Simulation summary

We ran transition-state theory on optB88-vdW//r2SCAN+rVV10 on the reaction O-H* + MoCl5 → O-MoCl4* + HCl at a full inhibitor layer of methanesulfonic acid (bound by MeSO3H + OH* → CH3SO3* + H2O; 3.6 per nm²) on amorphous Al$_2$O$_3$ with 7.2 OH/nm² (in-plane cell area 1.11 nm², pressure of the gas 10 Pa) (remark: not checked against measurements; a surface atom is drawn up, over an unknown barrier; an unconfirmed saddle; one patch of a glass that a learned potential made; other bonds change too; the slab has a lower form; with estimated vibrations) and found that its base-10 logarithm of the per-site net rate in s⁻¹ at 250 °C, assuming no competing reactions is -9.1, its base-10 logarithm of the per-site net rate in s⁻¹ at 400 °C, assuming no competing reactions is -7.6 and its base-10 logarithm of the per-site net rate in s⁻¹ at 550 °C, assuming no competing reactions is -6.6. We ran RPBE on rescaled r2SCAN geometries on a freestanding 0.51-nm-thick (10$\bar{1}$0)-oriented thin film of CW in P$\bar{6}$m2 (thickness: 4 atomic layers, surfaces: nonequivalent, top termination: C, temperature: 300 K, current direction: [1$\bar{2}$10]) (remark: not checked against measurements; functionals differ widely on its moments) and found that its width-normalised ballistic conductance for a chemical potential shift of -0.2 eV is 11.2 G₀/nm, its width-normalised ballistic conductance for a chemical potential shift of -0.1 eV is 10.6 G₀/nm, its width-normalised ballistic conductance for a chemical potential shift of +0.1 eV is 8.88 G₀/nm and its width-normalised ballistic conductance for a chemical potential shift of +0.2 eV is 8.44 G₀/nm. When the gas-phase dissociation SiF(NH3)⁻ (in loosely held pieces) → SiF⁻ + NH3 is calculated with ωB97M-V//ωB97X-D3(BJ) (remark: not checked against measurements), the ΔE of dissociation at 0 K is 0.22 eV. We ran r2SCAN with semicore states on an In atom (bonded to 6 O at 2.13 to 2.25 Å) in a-InZnO (In:Zn = 2:1) (sample 2, generated by quenching, no defect introduced) (remark: such values missed their lab check, which had only other elements; a learned potential made the glass) and found that its C_Q(¹¹⁵In) is 179 MHz. We ran PBEsol on HfO$_2$:Ba (Pca2₁, 3.12% cation-site substitution, 1.56% of O sites vacant for charge balance) ((111) film, biaxial strain ε = +3%, one Hf$_{31}$BaO$_{63}$ quasirandom cell, lowest-lying unconstrained +P to −P path found, 32 f.u.) (remark: not checked against measurements; the path passes a structure below both polar states) and found that its switching barrier E$_b$ is 9.8 meV per formula unit. We ran r2SCAN (VASP) on interstitial H at the (110) antiphase boundary in GaP in F$\bar{4}$3m (with a lateral rigid-body translation from the ideal structure, +1 charge state, with respect to its preferred site in the bulk) (remark: not checked against measurements) and found that its segregation energy at a site with 2 gallium neighbours, 0.0 Å from the fault centre is -0.728 eV, its segregation energy at a site with 1 phosphorus neighbours, 1.0 Å from the fault centre is -0.068 eV, its segregation energy at a site with 1 phosphorus neighbours, 1.6 Å from the fault centre is -0.104 eV, its segregation energy at a site with 1 phosphorus neighbours, 2.3 Å from the fault centre is 0.034 eV, its segregation energy at a site with 1 phosphorus neighbours, 3.0 Å from the fault centre is 0.030 eV and its segregation energy at a site with 1 phosphorus neighbours, 3.9 Å from the fault centre is 0.000 eV. We ran r2SCAN on a Pd atom occupying a Hf lattice site in monoclinic HfO$_2$ (N↑ − N↓ equivalent to 0 μB at q = -2 and 1 μB at q = -3) (remark: such energies were too low in their lab check) and found that its vertical defect-to-conduction-band transition energy, initial charge -3 is 2.10 eV. When PdSc in Pm$\bar{3}$m (r2SCAN-relaxed structure) is calculated with r2SCAN + Boltzmann transport with a constant relaxation time (remark: this method missed its lab check on Hall coefficients for a constant mean free path), the ordinary Hall effect (OHE) coefficient at 295 K (weak field, negative for electrons) is -0.374 ×10⁻¹⁰ m³/C. When the reaction Si-O + H2O → Si-OH + H-O of one molecule with one Si-O bond in Zn$_2$SiO$_4$ glass (at one 1.62 Å bond picked as typical, with the attacked Si bonded to 4 O, and the leaving O to 1 Si and 2 Zn at angles of 120° and 141° to the bond, with the molecule beside it, before it reacts) is calculated with r2SCAN+rVV10 (remark: a learned potential made the glass; other bonds change too), the net atomic charge on the attacked Si (Bader) is 3.23 e, the Bader charge of the leaving oxygen is -1.50 e, the Bader charge q of the O from the incoming molecule is -1.28 e and the Bader charge of the transferred hydrogen is 0.64 e. We ran rev-vdW-DF2 on the reaction MoH(EtCp)2* → Mo(EtCp)2* + H* on Mo(110) (remark: this method missed its lab check) and found that its barrier height from the adsorbed reactant to the transition state is 0.12 eV. We ran CCSD(T)//ωB97X-D3(BJ) on gaseous CF3Cl (name: chlorotrifluoromethane) (remark: not checked against measurements; spin-contaminated) and found that its vertical photodetachment energy of the anion (markedly stretched structure) is 3.11 eV. When BuNH2 adsorbed on diamond(100)-(2×1), with one H on each dimer atom (coverage 0.99 per nm², intact) is calculated with r2SCAN+rVV10, the minimum nonbonded H(ads)···H(surf) distance is 2.25 angstrom. We ran optB88-vdW//rev-vdW-DF2 on Al(EtCp)Cl adsorbed on Al/Co-terminated CoAl(110) (remark: the same calculation in rev-vdW-DF2 missed its lab check) and found that its ΔE$_{form}$ (ref. Al(s), CH$_4$(g), HCl(g), H$_2$(g)) is 2.89 eV. When randomly placed Ta vacancies in Ta2Si in I4/mcm (6.2 per 100 lattice sites, or 9% of the Ta sites) is calculated with PBEsol, the r.m.s. atomic displacement √⟨u²⟩ relative to the lattice sites is 0.10 angstrom and the largest principal strain against the perfect crystal at equal volume (in any cell, uncertain by up to 2 points) is 0.2 %. We ran ωB97M-V//ωB97X-D3(BJ) on the gas-phase dissociation ZrCl3(NHMe)⁻ → ZrCl2(NHMe) + Cl⁻ (remark: not checked against measurements) and found that its ΔE of dissociation at 0 K is 2.47 eV. We ran scalar-relativistic r2SCAN on a pair of neutral He and I atoms in vacuum (lowest of the calculated electronic states) and found that its HOMO energy at 0.35 Å is -2.09 eV, its HOMO energy at 0.4 Å is -1.87 eV, its HOMO energy at 0.45 Å is -1.84 eV, its HOMO energy at 0.5 Å is -2.10 eV, its HOMO energy at 0.6 Å is -2.58 eV and its HOMO energy at 0.7 Å is -2.93 eV. We ran HSE06 on r2SCAN geometries on interstitial Bi in a-SiCN:H with 39 at.% H (for q = 0, averaged over cells with only the lowest-energy site of each counted) (remark: not checked against measurements; the glass is a bond-switching model; the glass settled further in some cells) and found that its solution energy relative to a free bismuth atom is -0.50 eV. We ran transition-state theory on HSE06-D3(BJ)//r2SCAN+rVV10 on the reaction SiHCl3(g) → SiHCl2* + Cl* (dissociative adsorption) at the two atoms of one dimer (bare Si and bare Si) on otherwise H-covered Si(001)-2×1, with one As atom just under the site (2.36 nm² cell) (remark: r2SCAN+rVV10 missed its lab check on barriers) and found that its log10(rate/s⁻¹) per free site from the gas at 1 Torr, 400 °C is 2.4, its log10(rate/s⁻¹) per free site from the gas at 1 Torr, 600 °C is 2.1, its log10(rate/s⁻¹) per free site from the gas at 1 Torr, 800 °C is 1.9, its log10(rate/s⁻¹) per free site from the gas at 1 Torr, 1000 °C is 1.8, its log10 k (s⁻¹) for barrier crossing from the adsorbed state, 400 °C is 9.4 and its log10 k (s⁻¹) for barrier crossing from the adsorbed state, 600 °C is 9.9. We ran r2SCAN on an extra Ru atom in amorphous GeSe2 (Fermi level at mid-gap) (remark: not checked against measurements; a learned potential made the glass; the guest binds to a flaw of the glass in some cells) and found that its minimum-energy charge state q is 0.00 e. When atomic phosphorus adsorbed as a layer on Ni/Si-terminated NiSi(111) (lateral cell area: 1.16 nm²) is calculated with optB88-vdW//rev-vdW-DF2 (remark: not checked against measurements), the E$_f$ per adsorbate at 13.8 nm⁻² (average, referenced to PH$_3$(g) and H$_2$(g)) is -0.40 eV and the E$_f$ per adsorbate at 15.5 nm⁻² (average, referenced to PH$_3$(g) and H$_2$(g)) is -0.20 eV. We ran ωB97X-D3(BJ) on gaseous MoCl3(NCMe) (name: (acetonitrile)trichloromolybdenum) and found that its Hirshfeld charge of the molybdenum atom is 0.54 e, its lowest Hirshfeld (stockholder) charge at any one chlorine centre is -0.27 e, its maximum Hirshfeld atomic charge q$_{max}$(Cl) is -0.25 e, its Hirshfeld charge on the acetonitrile ligand is 0.22 e, its Mo Hirshfeld spin population is 2.50 and its Hirshfeld spin population on each Cl atom is 0.13. When the reaction OCH(O)NCHO* → OCHNCHO* + O* on Cu(111) is calculated with rev-vdW-DF2 (remark: this method missed its lab check), the barrier height from the adsorbed reactant to the transition state is 0.29 eV. When gaseous PbF4 (name: lead tetrafluoride) is calculated with binary-encounter-Bethe (BEB) theory on Hartree-Fock orbitals with an ωB97M-V threshold (remark: not checked against measurements; too low, as an outer core shell is left out), the Maxwell-averaged electron ionisation rate coefficient ⟨σv⟩ at T$_e$ = 2 eV is 1.2e-17 m³/s, the Maxwell-averaged electron ionisation rate coefficient ⟨σv⟩ at T$_e$ = 3 eV is 2.3e-16 m³/s, the Maxwell-averaged electron ionisation rate coefficient ⟨σv⟩ at T$_e$ = 5 eV is 3e-15 m³/s and the Maxwell-averaged electron ionisation rate coefficient ⟨σv⟩ at T$_e$ = 10 eV is 2.6e-14 m³/s. When cleavage of the RuO$_3$–F bond in gas-phase RuO$_3$F is calculated with PBE0-D3(BJ)//ωB97X-D3(BJ) (remark: not checked against measurements), the bond dissociation energy at 0 K is 3.09 eV.